Formula	Symmetry	Method	Highest principal refractive index n_max (λ → ∞)	Single-oscillator energy E0 [eV]
tetragonal MgBe2N2 (magnesium beryllium nitride)	I4/mcm	r2SCAN+rVV10 with the gap of HSE06, with independent particles	2.15	8.0
monoclinic O6 Si2 Zr1	C2/c	r2SCAN with the gap of HSE06, with independent particles	1.72	11.6
Ruddlesden-Popper Ba3Zr2S7	I4/mmm	r2SCAN+rVV10 with the gap of HSE06, with independent particles	2.64	4.3
triclinic La7Nb3W4O30 (lanthanum niobium tungsten oxide)	P-1	r2SCAN with the gap of HSE06, with independent particles	2.24	8.4
orthorhombic CaTi2O5 (calcium titanium oxide)	Pmmn	r2SCAN with the gap of HSE06, with independent particles	2.02	9.3
trirutile-type magnesium tantalate	-	r2SCAN with the gap of HSE06, with independent particles	2.16	8.6
PbTiO4	I41md	r2SCAN with the gap of HSE06, with independent particles	2.54	6.1
orthorhombic Ge1 O8 Ti3	C222	r2SCAN with the gap of HSE06, with independent particles	2.20	7.7